- strontium orthostannate (Sr$_{2}$SnO$_{4}$) (P4$_{2}$/ncm), point defect Zn$_{Sn}$, 1 out of 4: PBEsol+SOC (remark: doubtful: the moment doesn't fit the electron count, so bands are partly filled on this k-mesh) total magnetic moment per cell 1.781 μ_B, maximum site-projected spin moment 0.299 μ_B, largest single-atom μ$_{orb}$ (magnitude) 0.013 μ_B
- MoV$_{5}$ (C2/m), (010) slab, 8.5 Å thick layer: optB88-vdW work function 4.77 eV
- AlOCl (Pca21), sheet, 2 layers: rVV10 ionization potential 8.11 eV
- Sn$_{3}$Pd$_{12}$Cr (P4/mmm), point defect Sn$_{Pd}^{×}$ (site 3 of 5), relative to the pure elements, supercell of 32 atoms: SevenNet-l3i5 (machine-learned potential) E$_{form}$ 1.05 eV
- CuHfSc$_{2}$ (P4/mmm), (110) slab, 6.7 Å thick layer: DFT-r2SCAN work function 3.30 eV
- Ga$_{2}$InAs$_{2}$Sb (Imm2): HSE03 calculated band gap 0.19 eV
- La3HfSb5 (P63/mcm), neutral La vacancy, 36-atom cell, from the pure elements: MACE-MPA-0 (machine-learned potential) E$_{form}$ 3.83 eV
- Heusler Ru$_{2}$MnSb: DFT-PBEsol lattice parameter along the a axis 6.161 Å [measured: a = 6.201 Å (L21, 298 K)]